Task: estimate the PBEsol result for the AgPd3(0001) surface [P6_3/mmc, No. 194] (film thickness 6.9 Å).
Answer: γ_surf 1.4 J/m^2